Simulation summary

BaPd₃Zn₂ intermetallic (P6/mmm)
functional: DFT-r2SCAN
resistivity ρ at 300 K: 9.9 μΩ·cm

NiPd (C2/m)
functional: DFT-PBEsol
resistivity ρ at 300 K: 2.9 μΩ·cm